IGZO (space group P2/m), complex formed by a vacant O site and substitutional Al on the Zn site, with its cations ordered, on the O site with 3 In + 1 Zn neighbours at a mean 2.12 Å, net spin 0 μB at charge +3 and 1 μB at charge +2; DD-r²SCAN (remark: one charge is never the lowest (negative U); the pair isn't bound at some charges; such values missed their lab check); vertical absorption energy for exciting an electron from the defect at charge +2 to the conduction band 2.06 eV; vertical emission energy for recombination of a valence band hole with the defect in charge state +2 2.03 eV
ordinary-density a-SiO₂ constructed with a bond-switching algorithm, one N2 molecule; r²SCAN on r²SCAN+rVV10 geometries (remark: not checked against measurements; the glass is a bond-switching model); solution energy E_sol at the lowest-energy site (gas-phase reference, negative = bound, median over 5 simulation cells) -0.06 eV